First-principles data

transition-state theory on r2SCAN+rVV10 predicts that the reaction Si-O + HCl → Si-Cl + H-O of one molecule with one Si-O bond in normal-density amorphous SiO$_{2}$ generated by bond switching (at one 1.62 Å bond picked as typical, with the attacked Si bonded to 4 O, and the leaving O to 2 Si at an angle of 156° to the bond) (remark: not checked against measurements; the glass is a bond-switching model; may be several orders of magnitude too high; the attacked bond doesn't fully break; no tunnelling or back reaction) has a lg k at 25 °C (rate constant k in s⁻¹, reactant molecule already beside the bond) of -25.2 and a log10 of the reaction rate per bond in s⁻¹ at 25 °C, in equilibrium with the gas at 1 bar of -25.6.

PBEsol gives polar orthorhombic (Pca21) HfO$_{2}$ with Ba on 6.25% of the cation sites and W on 6.25% of the cation sites (stress-free, one quasi-random Hf28Ba2W2O64 cell) (remark: not checked against measurements) an a lattice parameter of 5.262 angstrom, a cell length b of 5.077 angstrom and a c-axis lattice constant of 5.099 angstrom.

PBEsol ΔSCF on r2SCAN+rVV10 geometries predicts that a C atom (in C2H6ClSi; bonded to 3 H and Si; one of 2 alike) of reacted SiMe2Cl2 (split into C2H6ClSi (on Hf and O) and Cl (on Hf)) on bare monoclinic HfO2(-111) (coverage 0.76 per nm²) (remark: not checked against measurements; other products may be lower) has a core-level C 1s binding-energy shift (relative to C bonded to 3 H and Si in gaseous SiMe2Cl2) of -0.77 eV.

optB88-vdW//rev-vdW-DF2 predicts that the reaction CH3CH(CH3)OH* → CH3CH(CH2)OH* + H* on Rh(111) precovered with 9.9 F per nm² (1.01 nm² cell) (remark: the same calculation in rev-vdW-DF2 missed its lab check on clean surfaces' barriers) has a forward barrier E$_{a}$,fwd, referenced to the adsorbed reactant of 0.88 eV and a change in apparent activation energy relative to the clean surface, both measured from the gas phase of -0.72 eV.

r2SCAN+rVV10 predicts that a bilayer of MoSSe (S-Mo-Se from the bottom) on MoSSe (Se-Mo-S from the bottom) with its upper layer shifted 1/6 of the cell's long diagonal from AbA AbA stacking (at -4% biaxial strain, sites lettered from the bottom, anions in capitals, AbA BcB is at 1/3) (remark: not checked against measurements) has a total energy relative to the AbA BcB configuration of 40.55 meV per unit cell, an interlayer separation measured between the facing planes of atoms of 3.456 angstrom and an out-of-plane potential difference (top minus bottom, in vacuum) of -9.2 mV.

HSE06-D3//r2SCAN+rVV10 gives adsorbed Cl$_{2}$ on rutile SnO$_{2}$(110) after fluorination to 4.7 terminal plus 4.7 bridging F per nm² (coverage 0.78 per nm², intact) (remark: not checked against measurements; the gap nearly closes, so it's sensitive to the cell and method; depends on the slab's thickness) a ΔE$_{ads}$ (negative means binding) of -0.34 eV.

optB88-vdW//rev-vdW-DF2 predicts that Mo(CH2CHCH2)Cp(CO)2 adsorbed on Mo(321) precovered with 10.8 NH per nm² (1.67 nm² cell) (remark: the same calculation in rev-vdW-DF2 missed its lab check on clean surfaces; an adsorbed state may be short-lived; it may split as it lands) has a binding energy to the surface (negative if bound) of -0.86 eV.

r2SCAN+rVV10 gives the band of the antisymmetric Mo-O stretch of O bonded to Ga and Mo (mixed with the Ga-O stretch of O bonded to Ga and Mo; one mode per cell) at the reacting site after the step O-H* + O-MoO2Cl* → (O)2MoO2* + HCl (earlier: MoO2Cl2 binds at O-H and loses Cl as HCl) on a-InGaZnO$_{4}$ surface at a coverage of 6.9 OH/nm² (1.2 nm² cell) (remark: one small patch, and a learned potential made the glass; the product may have lower forms) a bond length averaged over the stretching bonds of 1.848 angstrom, a Cartesian interatomic force constant along the bond of 24.6 eV/Å² and a contrib. of named motion to band of 73 %.

ωB97M-V/SMD//B3LYP-D4 predicts that the reaction of the OH⁻ anion with NbO(OH)2–ONbO(OH)2 (model compound for Nb2O5) that cleaves the Nb–O linkage in water (hydrolysis reaction, 3 additional explicit waters, etchant concentration 1 mol/L) (remark: this method missed its lab check; includes the metal's uptake of water; the metal may hold too few waters; forms with a further bridge, which can be much lower, were left out) has a TS electronic energy relative to free reactants (Nb-O bond breaking) of -143.1 kJ mol⁻¹ and an electronic energy change from the isolated reactants to the product complex of -139.6 kJ mol⁻¹.

PBEsol predicts that O-deficient, Ba-doped monoclinic Hf$_{0.5}$Zr$_{0.5}$O$_{2}$ (P21/c), 6.25% of cation sites holding Ba and 3.12% of O sites empty for charge neutrality (clamped to the polar phase's (111) plane at -2% biaxial strain, in its own lowest orientation, one quasi-random Hf15Zr15Ba2O62 cell) (remark: not checked against measurements) has an energy relative to the polar orthorhombic Pca2_1 film of 25.4 meV per formula unit.

r2SCAN + spin-orbit coupling gives Pt$_{2}$YSi$_{2}$ in No. 139 (remark: not checked against measurements; the lattice has imaginary phonons at 295 K in one or more functionals) a spin-summed Fermi surface area of 25.1 Å⁻², a mean Fermi velocity v$_{F}$ of 5.94 ×10⁵ m/s and a N(E$_{F}$) of 0.514 states/(eV atom).

PBEsol ΔSCF on r2SCAN+rVV10 geometries predicts that an F atom (bonded to Ir of the surface) of the adsorbed product of the step WF6 → WF5* + F* on adsorbate-free Ir(111) (coverage 0.98 per nm²) (remark: not checked against measurements; the product may have lower forms) has a F 1s BE shift (after adding the work function of the surface without adsorbates, reference: F attached to W in WF$_{6}$ vapor) of -5.75 eV.